DFT results

Compound, Symmetry, Method, Remark, E_f [eV per atom]
Al5NbTaTi, P4/mmm, r2SCAN-L, -, -0.37
O7Sc2Sn2, C2/m, HSE06, -, -2.48
H4TeY2, R-3m, r2SCAN-L, -, -0.95
In5Ni4Sn3, P-43m, OFR2, -, -0.22
C7Mo2Si2Ti3, R3m, SevenNet-0 (machine-learned potential), -, -0.06
V2MoRu, Fm-3m, PBEsol, -, -0.26
NiSbSe, Pmn21, LDA, -, -0.27
ordered AgTa0.5Nb2.5O8, P1, SevenNet-0 (machine-learned potential), -, -2.31
Au2BeBr4, I-42m, PBEsol, -, -0.42
Ga2SbSe2Te2, Cm, PBEsol, -, -0.23
Al2PtTi, Fm-3m, RPA@PBEsol, doubtful: it includes the strain energy of another functional's geometry, -0.60
ordered Cd0.75Zn0.25Te, Pm, SCAN+rVV10, doubtful: it includes the strain energy of another functional's geometry, -0.43
AsLaNi, P63/mmc, r2SCAN, -, -1.19
CaCuFTe, P4/nmm, vdW-DF3-opt2, -, -1.92
InAlZn2, P4/mmm, r2SCAN, -, 0.12
O2Sc2Se, P-3m1, r2SCAN, -, -3.24